Calculated properties

Calculations on an O atom (bonded to 3 Ga; 2.68 Å from the defect) at an O vacancy with two H 3.9 and 4.1 Å away (charge 0; as two H on metals; the missing O was bonded to 3 Ga; the metals nearest to the vacant site are Ga at 2.1 Å, Ga at 2.1 Å, Ga at 2.8 Å, Ga at 2.9 Å and Ga at 2.9 Å) in a-InGaO (In:Ga = 1:5) with HSE06 on r2SCAN geometries (remark: such values missed their lab check; a learned potential made the glass; includes a lasting rearrangement of the glass) yield a ¹⁷O QCC (C_Q) of 5.87 MHz.

Calculations on an O atom (bonded to 2 Ga and 1 Zn; 3.99 Å from the defect) at an O vacancy (charge +2; the missing O was bonded to 3 Ga and 1 Zn; nearest metals Ga at 1.9 Å, Ga at 2.3 Å, Zn at 2.5 Å, Ga at 2.8 Å and Ga at 3.0 Å) in a-GaZnO (Ga:Zn = 5:1) with r2SCAN meta-GGA (remark: such values missed their lab check; a learned potential made the glass; includes a lasting rearrangement of the glass) yield a ¹⁷O QCC (C_Q) of 6.21 MHz and a ηQ of 0.60.

Calculations on an O atom (bonded to 3 Ga; to 1 In and 3 Ga without the defect; 2.92 Å from the defect) at an O vacancy (charge +2; the missing O was bonded to 2 In and 1 Ga; nearest metals In at 2.1 Å, In at 2.4 Å, Ga at 2.8 Å, Ga at 3.1 Å and Zn at 3.3 Å) in amorphous InGaZnO_x (In/Ga/Zn molar ratio 2/3/1) with r2SCAN meta-GGA (remark: such values missed their lab check; a learned potential made the glass; includes a lasting rearrangement of the glass) yield a ¹⁷O QCC (C_Q) of 4.42 MHz and a ηQ of 0.55.